When the decomposition of surface-bound CCO to surface-bound C2 and O on Mo(321) already carrying 18.9 O adatoms per nm² (in-plane cell area 1.11 nm²) is calculated with optB88-vdW//rev-vdW-DF2 (remark: the same calculation in rev-vdW-DF2 missed its lab check on clean surfaces' barriers; the layer has a lower arrangement that the search missed; the barrier may be too high, as the path starts above the reactants' lowest state; the surface itself rearranges; counts from the reactant's rearranged layer; the top may be too high, as its layer is in a higher form than the reactant's; may include a further rebuilding of the surface), the change in transition-state energy from the clean surface, with both energies relative to the gas is 6.48 eV.
We ran optB88-vdW//rev-vdW-DF2 on the formation of CHC* and adsorbed atomic carbon from CCHC* on rhodium (211) precovered with O at an areal density of 19.7 at./nm² (in-plane cell area 1.07 nm²) (remark: the same calculation in rev-vdW-DF2 missed its lab check on clean surfaces' barriers; the surface itself rearranges; may include a further rebuilding of the surface) and found that its change in transition-state energy from the clean surface, with both energies relative to the gas is 3.01 eV.
When the reaction Ir(MeCp)(chd)* → Ir(MeCp)* + chd* on Ir(111) precovered with 5.6 CO per nm² (1.61 nm² cell, chd: 1,3-cyclohexadiene) is calculated with r2SCAN+rVV10//rev-vdW-DF2 (remark: the same calculation in rev-vdW-DF2 missed its lab check on clean surfaces' barriers; the clean surface's value is doubtful; DFT didn't follow the whole path; it binds differently on the clean surface), the change in transition-state energy from the clean surface, with both energies relative to the gas is -0.54 eV.
We ran RPBE//rev-vdW-DF2 on the reaction Ru(chd)(CO)3* + O* → Ru(CO)3* + cyclo[CH(O)CH2CH2CHCHCH]* on Ru(10-15) precovered with 5.9 O per nm² (1.69 nm² cell, chd: 1,3-cyclohexadiene) (remark: the barrier may be far too high, as the path may not begin at the reactant's lowest pose; the layer rearranges into a higher form than its reference, and a lower one may exist; the search may have missed a lower arrangement of the layer; the clean surface was searched harder than the layer; only an estimate, as no saddle converged; it binds differently on the clean surface; the clean surface's cell may differ in width; the clean surface's value is doubtful) and found that its change in transition-state energy from the clean surface, with both energies relative to the gas is 1.64 eV.